Computed values

Crystal	Symmetry	Theory	P_s [μC/cm²]
InO(OH)	Pmn21	r2SCAN+rVV10, at 0 K, by one route	13.8
Mg3MnSe4	P-43m	r2SCAN+rVV10, at 0 K, by one route	0.0
WO3	Ima2	r2SCAN, at 0 K, by one route	61.8
KLaGeSe4	P21	r2SCAN+rVV10, at 0 K, by one route	8.6
Al4CrO5(OH)5	Pnma	r2SCAN+rVV10, at 0 K, by one route	0.0
KH3TeO4	Pna21	r2SCAN+rVV10, at 0 K, by one route	31.1
CsGeF3	R3m	r2SCAN, at 0 K, by one route	35.0
Ge5Te4I2	Cm	optB88-vdW, at 0 K, by one route	42.8
TiO(OH)2	Ima2	r2SCAN+rVV10, at 0 K, by one route	53.2
NbICl4	I4	r2SCAN+rVV10, at 0 K, by one route	31.9
Pm2GeBr2	R-3m	optB86b-vdW, at 0 K, by one route	0.0
GeF2	P212121	r2SCAN, at 0 K, by one route	0.0
gamma-SnF2	P41212	rev-vdW-DF2, at 0 K, by one route	0.0
Ge2P2Se6	Pc	r2SCAN+rVV10, at 0 K, by one route	41.6
K2PbSnO3	P21	PBEsol, at 0 K, by one route	4.5
NbI2Cl3	P21	r2SCAN+rVV10, at 0 K, by one route	29.8
Na2LiNbSe4	C2	r2SCAN+rVV10, at 0 K, by one route	29.0